Formula, Symmetry, System, Theory, Remark, Result
one Zn atom on free-standing monolayer 1H-WSe2 with one W vacancy, -, -, rev-vdW-DF2 on r2SCAN+rVV10 geometries, the same calculation in r2SCAN+rVV10 missed its lab check, "−ΔE_ads at the most stable site, relative to the free atom 2.22 eV; energy relative to an adatom on the pristine sheet at its deepest site -2.07 eV"
interstitial N at the (211) twin boundary in θ-CuAl2, -, one solute atom per 0.74 nm², r²SCAN, not checked against measurements, "Rice-Wang embrittlement energy per solute atom, signed negative for embrittlers and positive for cohesion enhancers, solute at its lowest-energy site on either fracture surface 0.31 eV; segregation-induced change in ideal work of fracture per unit area, solute at its most stable site on either fracture surface 0.07 J m-2; solute segregation energy to the free surface of CuAl2, interstitial bulk reference, most favourable site on either fracture surface (negative favours segregation) 0.09 eV"
aqueous cleavage of the Sn-O bond of Sn(CH3)(OH)2-OSn(OH)2CH3 (a cluster model of a tin-oxo resist) by water, -, "3 further explicit waters, in pure water, hydrolysis", ωB97M-V/SMD//B3LYP-D4, "this method missed its lab check; the change with temperature is unreliable; the metal has fewer neighbors than in many solids, so may react far more easily than its film; the metal may hold too few waters; ωB97M-V's barriers on metals are below measured ones; forms with a further bridge, which can be much lower, were left out", "activation free energy at 80 °C (largest rise from the reactants or any earlier minimum) 30.0 kJ mol⁻¹; log10 k (Eyring, per bond, k in s⁻¹, 80 °C, pure water) 8.4; activation free energy at 160 °C (largest rise from the reactants or any earlier minimum) 44.8 kJ mol⁻¹; log10 k (Eyring, per bond, k in s⁻¹, 160 °C, pure water) 7.6"
Si-N bond-breaking reaction in wet etching of silicon nitride (modeled as a SiF3-NHSiH3 cluster) by aqueous HF2⁻ with NH4⁺, -, "3 further explicit waters, etchant at 1 mol/L, its parts already together, associative path", ωB97M-V/SMD//B3LYP-D4, "this method missed its lab check; rough, as its top isn't a saddle; ωB97M-V's Si-N barriers are far below those from measured etch rates", "activation free energy at 25 °C (largest rise from the reactants or any earlier minimum) 34.1 kJ mol⁻¹; log₁₀(k_TST/s⁻¹) per bond (25 °C, [preassociated etchant] = 1 M) 6.8"
a 5-layer stack of H-MoTe2 in AbA CaC AbA CaC AbA stacking, -, "sites lettered from the bottom, anions in capitals", r2SCAN+rVV10, not checked against measurements, average electrostatic potential at the atoms of layer 2 relative to those of layer 1 (layers numbered from the bottom) 54.9 mV; net electron transfer from layer 1 to the overlying layer 2 -1.64 ×10¹² cm⁻²; average electrostatic potential at the atoms of layer 3 relative to those of layer 2 (layers numbered from the bottom) -47.7 mV; net electron transfer from layer 2 to the overlying layer 3 1.58 ×10¹² cm⁻²; average electrostatic potential at the atoms of layer 4 relative to those of layer 3 (layers numbered from the bottom) 47.7 mV; net electron transfer from layer 3 to the overlying layer 4 -1.58 ×10¹² cm⁻²
amorphous Si3N4 functionalized with fluorine at 4.3 atoms/nm² and NH at 4.3 groups/nm², -, "reaction aniline → NHPh* + H* (by N-H scission, opening one of the surface's Si-N bonds), 1.16 nm² cell", rev-vdW-DF2//r2SCAN+rVV10, not checked against measurements; its edge-sharing tetrahedra may be unusually reactive; one patch of a glass that a learned potential made; the slab has a lower form, ΔE_rxn (separated reactants → adsorbed products) -1.10 eV
gas-phase silylation Ni(CH2CHCH2)Cp + SiH4 → Ni(SiH3)Cp + CH3CHCH2, -, -, ωB97X-D3(BJ), -, first reactant's reacting Ni–C bond length 1.94 Å; Mayer bond order of the reacting Ni-C bond in the first reactant 1.96; Ni Hirshfeld charge (first reactant) 0.10 e; length of the reacting H–Si bond in the second reactant 1.48 Å; Mayer bond order in reactant 2 of the H–Si bond involved in the reaction 0.96
O-deficient t-Hf0.25Zr0.75O2 (P42/nmc) with 6.25% of O sites vacant and uncompensated, -, "stress-free, one quasi-random Zr24Hf8O60 cell", r2SCAN+rVV10, this method missed its lab check, average clamped static dielectric constant 51.7; smallest principal component of the clamped static dielectric tensor 19.2; middle principal static relative permittivity at fixed strain 66.2; greatest principal value of the static relative permittivity tensor at zero strain change 69.8
elementary step CCCHCC* → CCCCC* + H* at the Al/Co-terminated (110) surface of CoAl, -, -, RPBE//rev-vdW-DF2, -, reaction barrier measured from the adsorbed reactant 1.76 eV
"RhH(PF3)* ⟶ Rh(PF3)* + H* at the Si-terminated (011) facet of RhSi (MnP structure type, lattice constants b < a < c)", -, -, rev-vdW-DF2, this method missed its lab check, reaction barrier measured from the adsorbed reactant 0.73 eV
Sc-doped wurtzite AlN with Sc on 41.7% of cation sites, -, "(0001) film at -3% biaxial strain, one quasi-random Al28Sc20N48 cell, uniform polarization reversal through the layered hexagonal structure", r2SCAN+rVV10, not checked against measurements, "polarization switching barrier 398.2 meV per formula unit; energy of the polarization-reversed state with respect to the starting state, for a fixed dopant arrangement -2.7 meV per formula unit"
amorphous phase of In-Ga-Zn-O with 5:1:6 cation stoichiometry, -, "O atom (neighbours Zn at 1.94 Å (which has 5 O), In at 2.04 Å (6 O), In at 2.18 Å (4 O); 3.98 Å from the defect) at an O vacancy (charge 0; the missing O was bonded to 2 In, 1 Ga and 1 Zn; nearest metals Ga at 1.6 Å, In at 1.8 Å, Zn at 2.3 Å, In at 2.7 Å and In at 3.5 Å)", HSE06 on r2SCAN geometries, such values missed their lab check; a learned potential made the glass, ¹⁷O quadrupole coupling constant (C_Q) 3.92 MHz; electric-field-gradient (EFG) asymmetry η 0.70
"lutetium and tantalum co-doped tetragonal-phase Hf0.5Zr0.5O2 (P42/nmc), at 3.12% and 3.12% of cation sites, respectively", -, "stress-free, one quasi-random Hf15Zr15LuTaO64 cell", r2SCAN+rVV10, not checked against measurements, shortest cell edge in the pseudocubic setting 5.064 Å; bpc (apc ≤ bpc ≤ cpc) 5.067 Å; pseudocubic long-axis length 5.193 Å
alpha-aluminium oxide, #167, "substitutional Ge impurity at the Al site, charge -2, spin 1/2, about C3 symmetry", r2SCAN on HSE06 geometries, this charge is never the stable one, combined contribution of all aluminum atoms to the net spin magnetisation 0.08 electrons; combined contribution of all germanium atoms to the net spin magnetisation 0.55 electrons; combined contribution of all oxygen atoms to the net spin magnetisation 0.37 electrons
anatase cell of 8 TiO2 units with 2 Ga and 1 Mo occupying Ti positions, -, "lowest arrangement found, stress-free, space group Cm, the ideal anatase cell's axes a ≤ b", PBEsol, not checked against measurements; includes local shifts around the defects, mean Ti polar displacement ⟨ua⟩ 0.000 Å; avg. Ti polar shift ∥ b 0.006 Å; mean polar displacement Δ_Ti along c 0.024 Å; polarization estimated from nominal ionic charges 2.1 μC/cm²
amorphous phase of In-Ga-Zn-O with 3:1:2 cation stoichiometry, -, "O atom (bonded to 3 In and 1 Zn; 3.06 Å from the defect) at an O vacancy holding two H (charge 0; as two H on metals; the missing O was bonded to 2 In, 1 Ga and 1 Zn; nearest metals In at 2.1 Å, In at 2.1 Å, Ga at 2.3 Å, Zn at 2.8 Å and Ga at 3.3 Å)", r²SCAN, not checked against measurements; a learned potential made the glass; includes a lasting rearrangement of the glass; with the core hole its sign may differ, "initial-state O 1s core-level binding energy shift relative to the O average in the defect-free film -0.11 eV; O 1s binding energy shift in the initial-state approximation, relative to the same atom without the defect 0.01 eV"